Simulation summary

With r²SCAN, we obtain for Ba2Cu3O5 [Immm] (remark: metallic, and in good metals electrons carry most of the heat) a bulk over shear modulus of 2.23, a longitudinal sound speed of 5.22 km/s, a transverse sound speed of 2.77 km/s, a mean sound speed of 3.09 km/s, a Debye temperature of 384 K and a minimum lattice thermal conductivity of 1.0 W/(m K).
Calculations on ScZr3 [Imm2] with r²SCAN yield a permittivity at 633 nm (ε1) of -0.06 and a permittivity at 633 nm (ε2) of 29.
Calculations on Sr2BiF8 [Immm] with r²SCAN yield a unscreened plasma energy of free electrons of 1.07 eV, a least unscreened plasma energy over polarisations of 0.07 eV, a lowest plasmon of 0.98 eV, an interband onset of 2.87 eV, a width of clear window above plasmon of 1.89 eV and a sunlight absorbed by an opaque piece of 89 %.
Calculations on Sc3FeAg [P21/m] with r²SCAN yield a volume of 20 Å³/atom.
With r2SCAN+rVV10, we obtain for Fr2SiAs2 [Ibam] an energy above hull of 0.0 meV/atom, a density of 5.68 g/cm³ and a formation energy with spin-orbit coupling of -0.575 eV/atom.
Calculations on Zn(H2SO4)2(HSO4)2 [P21/c] with r2SCAN+rVV10 shifted to the HSE06 gap yield an onset of direct absorption at 1 per μm of 8.50 eV, a theoretical onset above band gap of 0.74 eV, an onset of direct absorption at 10 per μm of 9.07 eV, a direct absorption at 589 nm of 0.00 per μm and an efficiency of an ideal solar cell 0.5 μm thick by direct absorption of 0.0 %.
Calculations on Sn2BiAs [R-3m] with HSE yield a theoretical band gap of 0.0 eV.
Calculations on Sc3TiC2S2 [P3m1] with r²SCAN yield a nearest neighbours (Ti–C) of 2.22 Å, a nearest neighbours (Sc–C) of 2.29 Å, a nearest neighbours (Ti–S) of 2.54 Å and a nearest neighbours (Sc–S) of 2.62 Å.